First-principles data

## GeSi3 (space group P-4m2), Te on Ge's site, an ordered alloy
DFT-r2SCAN results
nearest-neighbour Te–Si distance, charge state 0: 2.61 angstrom
displacement of Te from the lattice site in charge state 0: 0.13 angstrom